r2SCAN meta-GGA gives fergusonite lanthanum orthoniobate [C2/c, monoclinic] a G-modulus of 39 GPa and a Young's modulus (Y) of 104 GPa.
r2SCAN meta-GGA predicts that TmVO4 [I41/a] has a G-modulus of 69 GPa and a Young's modulus (Y) of 181 GPa.
r2SCAN meta-GGA gives Ag2CdSiS4 [Pc, monoclinic] a G-modulus of 16 GPa and a Young's modulus (Y) of 44 GPa.
r2SCAN meta-GGA predicts that Li3Pd4Cu2 intermetallic [P-3m1, trigonal] has a G-modulus of 32 GPa and a Young's modulus (Y) of 87 GPa.